Simulation summary

[Boltzmann equation in PET-MAD, on a structure that the potential relaxed and DFT didn't] KNaAl₄Ge₂As₂ [P3̄m1], temperature: 300: share of the lattice thermal conductivity that is tunnelling between modes at 300 K by the Boltzmann equation in a learned potential = 2.20 %, share of the heat-carrying phonons' scattering that is by four-phonon collisions at 300 K by the Boltzmann equation in a learned potential = 12.6 %, free path beyond which half of the heat is carried at 300 K by the Boltzmann equation in a learned potential = 27.2 nm, lattice thermal conductivity along a at 300 K by the Boltzmann equation in a learned potential = 7.09 W/(m K), lattice thermal conductivity along b at 300 K by the Boltzmann equation in a learned potential = 7.09 W/(m K), lattice thermal conductivity along c at 300 K by the Boltzmann equation in a learned potential = 1.68 W/(m K)
[Boltzmann equation in PET-MAD, on a structure that the potential relaxed and DFT didn't] CdIn₂SnP₄ [P4̄2m], temperature: 300: share of the lattice thermal conductivity that is tunnelling between modes at 300 K by the Boltzmann equation in a learned potential = 0.18 %, share of the heat-carrying phonons' scattering that is by four-phonon collisions at 300 K by the Boltzmann equation in a learned potential = 21.5 %, free path beyond which half of the heat is carried at 300 K by the Boltzmann equation in a learned potential = 364.1 nm, lattice thermal conductivity along a at 300 K by the Boltzmann equation in a learned potential = 27.39 W/(m K), lattice thermal conductivity along b at 300 K by the Boltzmann equation in a learned potential = 27.39 W/(m K), lattice thermal conductivity along c at 300 K by the Boltzmann equation in a learned potential = 28.69 W/(m K)